DFT results

formula, symmetry, case, theory, remark, result
hexagonal YGaO₃, #185, "Sn incorporated on the Ga sublattice, 1-in-6 replacement", r2SCAN, -, cell parameter a 6.096 Å; unit cell dimension c 11.79 Å; mean distance between the dopant and its 5 nearest neighbours 2.121 Å; relative change in volume per atom 2.877 %
cubic IrPdCuGa, #216, -, r2SCAN, -, density of electronic states g(E) within roughly 0.4 eV on either side of the Fermi level 0.398 states/eV per atom
tetragonal Ir₂CoPt, #99, "(110) surface, 7.6 Å thick film", PBEsol, -, surface energy γ 3.00 J m⁻²
ZrNi2In5, I4/mmm, -, SevenNet-l3i5 (machine-learned potential), -, GH 16.62 GPa; Hill-averaged Young's modulus 47.06 GPa; elastic constant C11 111.3 GPa; elastic constant C12 80.87 GPa; elastic constant C13 83.76 GPa; elastic constant C33 124.9 GPa
trigonal Hf₃C₂N, #164, "(101̄0) surface, 5.6 Å thick film", PET-OMAD-S (machine-learned potential), -, surface energy γ 3.91 J m⁻²
CoAl6Ge2, P-62m, "(10-10) surface, 11.5 Å film", r2SCAN+rVV10, -, work function 4.01 eV
rhombohedral Sc₃Zr₅N₈, #166, "C incorporated on the N sublattice (next to 3 Sc and 3 Zr), 1-in-16 replacement", r2SCAN, -, substitutional energy 1.93 eV
tetragonal diiron silicide, #123, "(110) surface, 7.8 Å thick film", r2SCAN, doubtful, density of electronic states g(E) within roughly 0.2 eV on either side of the Fermi level 0.507 states/eV per atom; spin polarization P close to the Fermi level -71.42 %; largest on-site spin moment 2.882 μB
monoclinic Nb₂V₂C₃, #12, -, r2SCAN+rVV10, -, density of electronic states g(E) within roughly 0.4 eV on either side of the Fermi level 0.480 states/eV per atom
Pd2TeSe2S, P21, -, rev-vdW-DF2, -, theoretical bandgap energy 0.00 eV
Ta4Se3S5, Cm, -, LDA, -, density of electronic states g(E) within roughly 0.4 eV on either side of the Fermi level 0.470 states/eV per atom
orthorhombic UMoC₂, #62, -, rVV10, -, density of electronic states g(E) within roughly 0.4 eV on either side of the Fermi level 0.993 states/eV per atom
TiVAl₂, -, "(100) film, t_film ≈ 8 Å, surface ∥ parent {110}_tet, Tl replacing the outermost Al", PBEsol, doubtful, net magnetic moment μ 0.04 μB per atom
hexagonal Sc₅Pb₃, #193, -, r2SCAN, -, density of electronic states g(E) within roughly 0.4 eV on either side of the Fermi level 0.680 states/eV per atom
hexagonal KCuTe, #187, "(112̄0) surface, 11.0 Å thick film", r2SCAN, -, conduction band minimum below the vacuum level 2.39 eV
Mg₅Bi, -, "(10-10) film, ~8 Å slab cut parallel to the {11-20} planes of the hexagonal parent structure", PBEsol, -, density of electronic states g(E) within roughly 0.2 eV on either side of the Fermi level 0.436 states/eV per atom